r²SCAN+rVV10 gives Y4AsTe2S in P2/m, No. 10 a Bader partial charge averaged over Y sites of 1.69 e, a Bader partial charge averaged over As sites of -2.08 e, a Bader partial charge averaged over Te sites of -1.45 e and a Bader partial charge averaged over S sites of -1.80 e.
r²SCAN predicts that Ba2BiHfO6 in I4/m, No. 87 has a Bader partial charge averaged over Ba sites of 1.59 e, a Bader partial charge averaged over Bi sites of 2.19 e, a Bader partial charge averaged over Hf sites of 2.65 e and a Bader partial charge averaged over O sites of -1.34 e.
r²SCAN gives Ni3Zn in Pmmn, No. 59 a Bader partial charge averaged over Ni sites of -0.09 e and a Bader partial charge averaged over Zn sites of 0.28 e.
r²SCAN gives Cr5Ir6Al in Immm, No. 71 a Bader partial charge averaged over Cr sites of 1.00 e, a Bader partial charge averaged over Ir sites of -1.20 e and a Bader partial charge averaged over Al sites of 2.21 e.
r²SCAN+rVV10 predicts that TlGa3I4 in Cmmm, No. 65 has a Bader partial charge averaged over Tl sites of 0.55 e, a Bader partial charge averaged over Ga sites of 0.56 e and a Bader partial charge averaged over I sites of -0.56 e.
r²SCAN predicts that La2Pd3Al in P63/mmc, No. 194 has a Bader partial charge averaged over La sites of 1.28 e, a Bader partial charge averaged over Pd sites of -1.16 e and a Bader partial charge averaged over Al sites of 0.90 e.
r²SCAN+rVV10 gives CsNaAl2Cl8 in R-3 a Bader partial charge averaged over Cs sites of 0.89 e, a Bader partial charge averaged over Na sites of 0.89 e, a Bader partial charge averaged over Al sites of 2.46 e and a Bader partial charge averaged over Cl sites of -0.84 e.
r²SCAN predicts that Mn3Zn5 in Cmmm, No. 65 has a Bader partial charge averaged over Mn sites of 0.37 e and a Bader partial charge averaged over Zn sites of -0.22 e.
r²SCAN+rVV10 gives AgCdInSe3 in Cm a Bader partial charge averaged over Ag sites of 0.32 e, a Bader partial charge averaged over Cd sites of 0.81 e, a Bader partial charge averaged over In sites of 1.14 e and a Bader partial charge averaged over Se sites of -0.76 e.
r²SCAN predicts that Na2ZnSi3O8 in P21, No. 4 has a Bader partial charge averaged over Na sites of 0.90 e, a Bader partial charge averaged over Zn sites of 1.35 e, a Bader partial charge averaged over Si sites of 3.33 e and a Bader partial charge averaged over O sites of -1.64 e.
r²SCAN predicts that Y3Cu3Sb4 in I-43d has a Bader partial charge averaged over Y sites of 1.72 e, a Bader partial charge averaged over Cu sites of -0.51 e and a Bader partial charge averaged over Sb sites of -0.91 e.
r²SCAN predicts that PuSeF in P21/m, No. 11 has a Bader partial charge averaged over Pu sites of 1.99 e, a Bader partial charge averaged over Se sites of -1.19 e and a Bader partial charge averaged over F sites of -0.80 e.